First-principles data

Calculations on the InRhO₃ perovskite(001) surface (5.3 Å thin film) with HSE06 hybrid DFT yield a calculated band gap of 1.88 eV.